Computed values

Crystal, Space group, System, Method, Remark, Result
AgCu₉, No. 83, -, SevenNet-l3i5 (machine-learned potential), -, shear modulus (Hill average) 35.60 GPa; Young's modulus (Hill average) 98.43 GPa; elastic constant C11 176.1 GPa; elastic constant C12 111.6 GPa; elastic constant C13 129.7 GPa; elastic constant C33 160.2 GPa
Sn₄S₆SeTe, No. 8, "neutral S vacancy (site 4 of 4), 24-atom cell, from the pure elements", LAK, doubtful: it includes the strain energy of another functional's geometry, formation energy 1.66 eV
NiGaSn, No. 216, "neutral Sn interstitial, 24-atom cell", HSE06, -, density of states within about 0.4 eV of the Fermi level 0.269 states/eV per atom
SnGe₂, No. 74, "(001) surface plane, 12.0 Å film, hydrogen-capped", HSEsol, doubtful: this k-mesh is coarse for a metal, electron affinity 3.86 eV